Calculated properties

When tetragonal Cd$_2$OTe (I$\bar{4}$2d) (+1.5% biaxial strain in the (100) plane, other dimensions held) is calculated with DFT-PBEsol, the calculated VBM–CBM gap is 0.0 eV.

We ran WC on niccolite (NiAs) (+1.5% biaxial strain in the (0001) plane) and found that its density of states N(E) averaged over approximately E$_F$ ± 0.2 eV is 0.622 states/eV per atom and its average v$_F$ is 5.178 10⁵ m/s.

When trigonal Sn$_3$ZrSe$_8$ (P$\bar{3}$m1) (+1.12% shear strain between [11-20] and [0001]) is calculated with SCAN+rVV10, the total energy per atom referenced to zero strain is 0.120 meV/atom and the τ$_{shear}$ is 0.129 GPa.

When Co2Ni3Al3 (Amm2) (at 5 GPa) is calculated with PBEsol+DMFT, the largest paramagnetic-state d-shell local moment at long times is 0.676 Bohr magnetons, the largest instantaneous d-shell magnetic moment is 1.490 Bohr magnetons and the effective mass enhancement is 1.891.

We ran DFT (r2SCAN) on cubic GaSe (Fm$\bar{3}$m) and found that its ρ$_{calc}$ is 6.032 g cm⁻³, its average nearest-neighbor distance is 2.735 angstrom, its a is 5.471 angstrom and its ⟨d⟩ from the Ga site to its 6 NNs is 2.735 angstrom. When GaSe (hexagonal, P63/mmc) is measured, the density is 5.03 g/cm³.

We ran DFT-PBEsol on tetragonal CrCs$_4$Se$_4$ (I$\bar{4}$2m) and found that its formation energy is -0.9 eV per atom.

We ran SevenNet-0 (machine-learned potential) on orthorhombic VTiO$_4$ (Pmc2$_1$) (+0.75% biaxial strain in the (001) plane) and found that its total energy per atom referenced to zero strain is 0.645 meV/atom and its average in-plane stress (tensile positive) is 0.834 GPa.

We ran HSEsol on trigonal Sn$_3$S$_2$Se$_4$ (P$\bar{3}$m1) (P-3m1 order with 17% unlike pairs) (remark: doubtful: it includes the strain energy of another functional's geometry) and found that its energy difference ΔE with respect to the P$\bar{3}$m1 arrangement having 33% dissimilar-atom pairs is -0.143 meV/atom.

When orthorhombic ordered Ba$_{0.5}$Sr$_{0.5}$PtPb$_3$ (Amm2) is calculated with DFT-PBEsol, the volume is 29 Å³ per atom.

We ran hybrid DFT (HSE06) on TiTaMo5 (Fmm2) and found that its volume is 16 Å³ per atom.

When monoclinic C$_{10}$H$_{24}$P$_2$O$_4$ (C2/m) is calculated with rVV10 (remark: doubtful: the cell may not be fully relaxed), the a is 12.32 angstrom, the unit-cell edge length c is 7.989 angstrom and the β (conventional cell) is 118.9 deg.

When InGa4P2As3 (Imm2) (-4.5% biaxial strain in the (001) plane) is calculated with hybrid DFT (HSE06), the calculated VBM–CBM gap is 1.6 eV.